{"formula": "the product complex of the gas-phase silylation Ni(CH2CHCH2)Cp + SiH4 → Ni(SiH3)Cp + CH3CHCH2", "case": "singlet", "xc": "r²SCAN-D4//ωB97X-D3(BJ)", "remark": "not checked against measurements", "enthalpy at 298 K relative to the separated reactants [kJ/mol]": -75.3}
{"formula": "*CH3CH2OH → *CH2CH2OH + *H on Ir(111) predosed with fluorine to 11.6 atoms nm⁻²", "case": "surface cell area 1.03 nm²", "xc": "harmonic transition-state theory on rev-vdW-DF2", "remark": "this method missed its lab check on clean surfaces' barriers", "log10 of the forward rate constant in s⁻¹ (200 °C)": 8.1, "log10 of the forward rate constant in s⁻¹ (300 °C)": 8.9, "log10 of the forward rate constant in s⁻¹ (400 °C)": 9.4, "log10 of the backward rate constant in s⁻¹ (300 °C, per site at unit coverages)": 7.6}
{"formula": "a free-standing (110) film of 10 cation layers cut from polar orthorhombic (Pca21) Hf0.5Zr0.5O2", "case": "polar axis c, Hf and Zr in alternate planes, bare", "xc": "r²SCAN+rVV10", "remark": "not checked against measurements; the k-mesh can miss a band edge", "electron affinity (from the bulk band edge, mean of both faces) [eV]": 1.58}
{"formula": "amorphous SiO2 with 4.1 OH/nm²", "case": "reaction O-H* + (O)2SiCl2* → (O)3SiCl* + HCl (later ligand exchange; following O-H* + SiCl4 → O-SiCl3* + HCl and then O-H* + O-SiCl3* → (O)2SiCl2* + HCl; the grafted Si is bonded to two O of the surface), 1.45 nm² surface cell", "xc": "r²SCAN+rVV10", "remark": "one patch of a glass that a learned potential made", "H-Cl distance at the transition state (a bond that the reaction forms) [Å]": 1.69, "Si-O distance at the transition state (a bond that the reaction forms) [Å]": 1.80, "O-H distance at the transition state (a bond that the reaction breaks) [Å]": 1.09, "Si-Cl distance at the transition state (a bond that the reaction breaks) [Å]": 2.50, "lower bound on the transition state's imaginary frequency [cm-1]": 230}
{"formula": "tetragonal niobium phosphide (NbP)", "sg": "No. 109", "case": "freestanding nanowire (growth direction [100], diameter 1.21 nm), 24-atom Nb12P12 repeat unit", "xc": "RPBE on rescaled r²SCAN geometries", "remark": "not checked against measurements", "excess energy over the bulk crystal (0 K) [eV/atom]": 0.698, "excess energy per nominal surface area (0 K) [J/m²]": 2.09}
{"formula": "direct dissociation of SiC* to adsorbed C and adsorbed Si over Ru(0001)", "xc": "RPBE//rev-vdW-DF2", "remark": "not checked against measurements", "reaction energy (each species adsorbed separately) [eV]": -0.24}
{"formula": "cubic titanium nitride (TiN)", "sg": "No. 225", "case": "Cu incorporated on the N sublattice (Cu_N), rich limits from the elemental reference phases or the onset of spontaneous vacancy formation, neglecting secondary compound phases", "xc": "RPBE on r²SCAN geometries", "remark": "not checked against measurements", "solution energy (Ti-rich, Cu from bulk Cu) [eV]": 3.45, "solution energy (N-rich, Cu from bulk Cu) [eV]": 5.21}
{"formula": "monoclinic ZrO2(-111), hydroxylated (4.5 bridging OH per nm²)", "case": "reaction C4H9S* + H2 → BuSH + H* at a full inhibitor layer of butanethiol (bound by BuSH + OH* → C4H9S* + H2O; 3.0 per nm²), 1.33 nm² supercell", "xc": "HSE06-D3(BJ)//r²SCAN+rVV10", "remark": "r2SCAN+rVV10 missed its lab check on layers' densities and losses; the reference surface relaxed to a lower form; the surface rearranged as it relaxed", "reaction energy (from the separated reactants to the adsorbed products) [eV]": 0.74, "reaction energy (from the separated reactants to the separated products) [eV]": 2.06, "desorption energy of the gaseous product [eV]": 1.32}
{"formula": "Si dangling bond (backed by three Si) with added OH near the interface of HfO2 on Si(001)", "case": "0.6 Å deep in Si, interface 1, top HfO2/Si(001) interface", "xc": "HSE06", "remark": "one site in one model; the site was built around H, so may be tight; a lower structure may be missing; not checked against measurements", "binding energy (positive if bound) relative to a free OH radical (charge 0 before and after) [eV]": 4.27, "binding energy (positive if bound) relative to a free OH radical (Fermi level at mid-gap of Si) [eV]": 4.27, "binding energy (positive if bound) relative to a free OH radical (Fermi level at the CBM of Si) [eV]": 4.00}
{"formula": "ZrCuSi2", "sg": "P4/nmm", "case": "r2SCAN structure", "xc": "HSE06 + Boltzmann transport with a constant relaxation time", "remark": "the same calculation in r2SCAN missed its lab check on Hall coefficients for a constant mean free path", "ordinary weak-field Hall coefficient at 295 K (negative if electron-like) (field along a) [×10⁻¹⁰ m³/C]": 4.39, "ordinary weak-field Hall coefficient at 295 K (negative if electron-like) (field along c) [×10⁻¹⁰ m³/C]": 0.726, "ordinary weak-field Hall coefficient at 295 K (negative if electron-like) (averaged over directions) [×10⁻¹⁰ m³/C]": 3.17}
{"formula": "bare Si(100), with buckled dimers (p(2×2))", "case": "surface Si atom (bonded to 3 Si, and to F of the adsorbate; 0.6 Å below the adsorbate-free surface's top heavy atom) beside intact adsorbed CH3F, coverage 0.85 per nm²", "xc": "HSE06 ΔSCF on r²SCAN+rVV10 geometries", "core-level Si 2p3/2 binding energy (from the vacuum level of the adsorbate-free surface, calibrated to one measured line) [eV]": 105.33, "core-level Si 2p3/2 binding-energy shift (relative to the substrate's own line) [eV]": 1.03}
{"formula": "low-density a-InGaZnO4 (ρ = 5.24 g/cm³)", "case": "Ga atom (neighbours O at 1.81, 1.81, 1.85 and 1.94 Å; nearest metal Zn at 3.02 Å; 2.34 Å from the defect) at interstitial H (charge +1; as a hydroxyl; nearest metals Ga at 2.3 Å, Zn at 2.6 Å, In at 2.6 Å, Zn at 3.1 Å and Zn at 3.4 Å)", "xc": "LAK ΔSCF on r²SCAN geometries", "remark": "not checked against measurements; a learned potential made the glass; without the cell's charged background, about 0.2 eV higher per unit of positive charge", "core-level Ga 2p binding-energy shift (relative to its element's mean in the defect-free film) [eV]": -0.01}